Calculated properties

With HSE06+SOC, we obtain for electron transport in t-barium tetrafluorostannate a Seebeck coefficient at 600 K and a carrier concentration of 1e+18 cm⁻³ of -626 μV K⁻¹, a Seebeck coefficient at 600 K and a carrier concentration of 1e+19 cm⁻³ of -428 μV K⁻¹, a Seebeck coefficient at 600 K and a carrier concentration of 1e+20 cm⁻³ of -230 μV K⁻¹ and a Seebeck coefficient at 600 K and a carrier concentration of 1e+21 cm⁻³ of -55 μV K⁻¹.
With r2SCAN+U, we obtain for Mg14NiVO16 [P4/mmm] an average Mg vibrational frequency ωav of 348 cm⁻¹, an average Ni vibrational frequency ωav of 230 cm⁻¹, an average V vibrational frequency ωav of 295 cm⁻¹ and an average O vibrational frequency ωav of 448 cm⁻¹.
Calculations on SrNi2P4 [Fddd] with DFT (r2SCAN) yield a (1/ρ)(dρ/dT) at 300 K of 0.39 % per K, a 77 K resistivity of 5.6 micro-ohm cm, an electrical resistivity ρ at 300 K of a 8 nm wire oriented along the most favourable of the three axes of 55 micro-ohm cm, a current-weighted average electron MFP ⟨ℓ⟩ at 300 K of 6.6 nm, a Drude relaxation time at 300 K of 14 fs and a Wiedemann–Franz electronic thermal conductivity at 300 K of 17 W/m·K.
Calculations on InMoO4 [Cmmm] (600 K) with r2SCAN+U yield a wavenumber below which modes carry 50% of the heat in a polycrystal with 100 nm grains of 128 cm⁻¹ and a wavenumber below which modes carry 90% of the heat in a polycrystal with 100 nm grains of 297 cm⁻¹.